WTi9Sc8B36 (No. 166) by r2SCAN → shear modulus G 248 GPa, modulus of elasticity in tension 550 GPa
Cu23SrO24 (No. 2) by r2SCAN+U → shear modulus G 29 GPa, modulus of elasticity in tension 79 GPa
Al6Sr4O13 (No. 217) by r2SCAN → shear modulus G 30 GPa, modulus of elasticity in tension 80 GPa
ZnNiSb (No. 216) by PBEsol → shear modulus G 42 GPa, modulus of elasticity in tension 113 GPa
SnBaGe3O9 (No. 188) by r2SCAN → shear modulus G 42 GPa, modulus of elasticity in tension 111 GPa
orthorhombic inverse perovskite Sr3SiO by r2SCAN+rVV10 → shear modulus G 37 GPa, modulus of elasticity in tension 90 GPa
A15 AuTa3 by r2SCAN+rVV10 → shear modulus G 86 GPa, modulus of elasticity in tension 228 GPa
MgNaAs (No. 129) by r2SCAN+rVV10 → shear modulus G 23 GPa, modulus of elasticity in tension 58 GPa
Hg8Cd3MnTe12 (P1) by r2SCAN+rVV10 → shear modulus G 13 GPa, modulus of elasticity in tension 36 GPa
RuNi2La4 (No. 122) by r2SCAN → shear modulus G 11 GPa, modulus of elasticity in tension 30 GPa
Cs3Se2H (No. 14) by r2SCAN+rVV10 → shear modulus G 5 GPa, modulus of elasticity in tension 12 GPa
Au5Ca4Ge3 (No. 8) by r2SCAN → shear modulus G 34 GPa, modulus of elasticity in tension 88 GPa